DFT results

DFT (r2SCAN) predicts that Al 2p in zincblende AlP (space group F4̄3m) (reference: aluminium, in space group 225) has a binding energy from the valence band top of 72.36 eV, a binding energy shift of -0.34 eV, an initial state part of the shift of -1.17 eV and a screening part of the shift of 0.82 eV.
hybrid DFT (HSE06) predicts that O 1s in UScBiO₆ (space group P3̄1c) has a binding energy from the valence band top of 527.03 eV.
r2SCAN+U predicts that the O 1s core level of CaV4O9 (space group P4/n) has a binding energy from the valence band top of 529.69 eV.
hybrid DFT (HSE06) gives Se 3d5/2 in 1T-SnSe₂ (space group P3̄m1) a binding energy from the valence band top of 52.07 eV.